DFT results

## amorphous phase of InGaZnO4 (3 K/ps quench), O atom (bonded to 1 In, 1 Ga and 1 Zn at 1.83 to 2.15 Å), quenched sample no. 7, free of defects
LAK on r2SCAN geometries results
remark: such values missed their lab check; a learned potential made the glass
¹⁷O quadrupole coupling constant (C_Q): 4.04 MHz